First-principles data

The reaction Hf(NO3)4 → HfN4O12* (with its ring open) at a full inhibitor layer of acetylacetone (enol) (bound by Hacac → C5H7O2* + ½ H2; 2.7 per nm²) on bare W(110) slab (cell footprint 1.48 nm²) was studied in r2SCAN+rVV10 (remark: not checked against measurements; other bonds change too), where its ΔEr for forming the adsorbed products from the non-interacting reactants equals -6.86 eV. Within RPBE//r2SCAN+rVV10, the etch step XeF2(g) → F (on 3 Ru) + XeF (on 2 Ru) (XeF2 breaking its Xe-F bond) on Ru (0001) surface, no adsorbates (simulation cell with a 1.01 nm² cross-section parallel to the surface) (remark: not checked against measurements) is found to have a reaction energy from the separated reactants to the product of -1.69 eV. Within optB88-vdW//r2SCAN+rVV10, the reaction Ru(EtCp)2 → C14H17Ru* + H* (by C-H scission, on the surface's metal atoms; Ru(EtCp)2 = bis(ethylcyclopentadienyl)ruthenium) at a full inhibitor layer of butanal (bound by butanal → C4H7O* + ½ H2; 5.6 per nm²) on clean (100) surface of TiN (cell footprint 1.78 nm²) (remark: not checked against measurements) is found to have a ΔEr for forming the adsorbed products from the non-interacting reactants of 2.01 eV. The reaction Si-H* + MoO2Cl2 → Si-Cl* + MoHO2Cl on Si(110), with one H on each top Si atom (1.25 nm² cell) was studied in r2SCAN+rVV10 (remark: not checked against measurements), where its ΔEr for forming the adsorbed products from the non-interacting reactants equals 0.17 eV, its reaction energy to the fully separated products, referenced to the separated reactants equals 0.56 eV and its byproduct desorption energy, E_des equals 0.39 eV. Within ωB97M-V//r2SCAN+rVV10 with a CCSD(T) cluster correction, the reaction O-BCl2* + NH3 → O-BCl(NH2)* + HCl (co-reactant's ligand exchange; following O-H* + BCl3 → O-BCl2* + HCl; the grafted B is bonded to one O of the surface) on hydroxylated α-cristobalite SiO₂(101) with 4.9 single silanols per nm² (cell cross-section 1.63 nm² parallel to the surface) (remark: not checked against measurements; other bonds change too) is found to have a reaction energy with both reactants and products at infinite separation of -0.37 eV. Within optB88-vdW//rev-vdW-DF2, the step in which adsorbed CCHCHCHC and adsorbed O react to give adsorbed CCHCHCC and adsorbed OH on Mo(110) (remark: not checked against measurements) is found to have a reaction energy for separately adsorbed reactants and products of 0.79 eV. The reaction SnCl4(g) → SnCl3* + Cl* (dissociative adsorption; the two halves go to neighbouring atoms of two dimers in one row) at whichever two nearby dimer atoms give the lowest path (bare Ge and bare Ge) on unpassivated, adsorbate-free Ge(001) surface, 2×1 (cell cross-section 2.56 nm² parallel to the surface) was studied in HSE06-D3(BJ)//r2SCAN+rVV10 (remark: not checked against measurements), where its reaction energy relative to the separated reactants equals -2.75 eV. Within r2SCAN+rVV10//rev-vdW-DF2, the reaction Si(CH3)3(OC(CF3)(CHC(CF3)(O)))* → hfac* + Si(CH3)3* on Ir(111) (hfac: hexafluoroacetylacetonate) (remark: not checked against measurements) is found to have a reaction energy for separately adsorbed reactants and products of -0.03 eV. the reaction iPr-dad* → CH3CH(CH3)NCHCNCH(CH3)CH3* + H* on Co/Si-terminated CoSi(100) (iPr-dad: 1,4-diisopropyl-1,4-diazabutadiene) was studied in rev-vdW-DF2 (remark: not checked against measurements), where its reaction energy for separately adsorbed reactants and products equals -0.22 eV. the reaction Rh(chd)* + O* → Rh* + cyclo[CH(O)CH2CH2CHCHCH]* on Rh(111) (chd: 1,3-cyclohexadiene) was studied in RPBE//rev-vdW-DF2 (remark: this method puts whole depositions too far uphill), where its reaction energy for separately adsorbed reactants and products equals 1.24 eV. The reaction Ru(tmm)(CO)3 → Ru(tmm)(CO)2* + CO (Ru(tmm)(CO)3 = tricarbonyl(trimethylenemethane)ruthenium) on amorphous Al₂O₃ with 7.2 × 10¹⁴ F atoms/cm² (cell footprint 1.11 nm²) was studied in optB88-vdW//r2SCAN+rVV10 (remark: not checked against measurements; one patch of a glass that a learned potential made; the slab has a lower form), where its ΔEr for forming the adsorbed products from the non-interacting reactants equals 0.17 eV, its reaction energy to the fully separated products, referenced to the separated reactants equals 0.40 eV and its byproduct desorption energy, E_des equals 0.22 eV. The reaction HfCl4 → HfCl3* + Cl* on bare a-HfO₂ (cell footprint 1.19 nm²) was studied in HSE06-D3(BJ)//r2SCAN+rVV10 (remark: not checked against measurements; one patch of a glass that a learned potential made; other bonds change too), where its ΔEr for forming the adsorbed products from the non-interacting reactants equals -4.26 eV.